HSE06 predicts that the neutral point defect Zn(La) in La2MnZnN (P4/mmm, tetragonal) (30-atom cell) has a DOS within ~0.4 eV of E_F of 0.491 states/eV per atom, a total spin moment m_s of the cell of 0.001 μ_B and a maximum local spin moment of 3.491 μ_B.

LDA gives a ZrPdAg(11-20) slab (P6_3/mmc, hexagonal) (7.1 Å film) a vacuum work function of 3.9 eV.

LDA predicts that TiCo2Al2 (R3m, rhombohedral) has a theoretical band gap of 0.0 eV.

r2SCAN gives SnAg2InBi (P3m1, trigonal) a DOS within ~0.4 eV of E_F of 0.364 states/eV per atom.

r2SCAN+D4 gives the neutral point defect Vac(K) (11-fold site) in K2AuAsS4 (P2_1/m, monoclinic) (32-atom cell, from the pure elements) an energy of formation of 4.2 eV.

PBEsol gives SrAg2Te2 (P-3m1) a frequency of the lowest Γ-point optical mode (negative values denote imaginary frequencies) of 31.43 cm^-1.

DD-r2SCANH predicts that a neutral Sc-on-Ag antisite in Rb2ScAgF6 (R-3) (40-atom cell) (remark: doubtful: the moment doesn't fit the electron count, so bands are partly filled on this k-mesh) has a theoretical max. energy gap near E_F of 4.411 eV, a theoretical HOMO-LUMO gap of 0.000 eV, a total spin moment m_s of the cell of 1 μ_B and a maximum local spin moment of 0.844 μ_B.

PET-OMat-S (machine-learned potential) predicts that the neutral point defect Vac(Si) (8-fold site) in TiCo6Si5 (P2/m, monoclinic) (48-atom cell, from the pure elements) has an energy of formation of 0.3 eV.

PBEsol predicts that Ti3WNi2 (P4/mmm, tetragonal) has a DOS within ~0.2 eV of E_F of 1.156 states/eV per atom.

MS-PBEl gives Pd4Cd4Ag (Imm2, orthorhombic) a DOS within ~0.4 eV of E_F of 0.300 states/eV per atom.

HSE06 predicts that InGaPAs (P2, monoclinic) has a theoretical max. energy gap near E_F of 1.170 eV and a theoretical HOMO-LUMO gap of 1.170 eV.

MACE-MPA-0 (machine-learned potential) predicts that MgYPt2Si2 (P-3m1, trigonal) has a Voigt–Reuss–Hill shear modulus of 51.42 GPa, an isotropic Young's modulus in the Voigt–Reuss–Hill (VRH) scheme of 133.2 GPa, an elastic constant C11 of 240.5 GPa, an elastic constant C12 of 103.0 GPa, an elastic constant C13 of 60.45 GPa and an elastic constant C33 of 121.2 GPa.